First-principles data

We ran DFT (r2SCAN) on a Zn atom (neighbours O at 1.96, 1.96, 2.02 and 2.06 Å; nearest metal Zn at 2.79 Å; 4.03 Å from the defect) at an O vacancy (charge +1; the missing O was bonded to 2 Ga and 1 Zn; nearest metals Zn at 1.8 Å, Ga at 1.9 Å, Ga at 2.3 Å, Zn at 2.8 Å and Ga at 3.4 Å) in a-GaZnO (Ga:Zn = 1:2) (remark: a learned potential made the glass; it may ionize in a larger cell; this form is never the stable one in HSE06) and found that its net s spin on the atom (in its PAW sphere) is 0.005 electrons, its net p spin on the atom (in its PAW sphere) is 0.002 electrons and its net d spin on the atom (in its PAW sphere) is 0.003 electrons.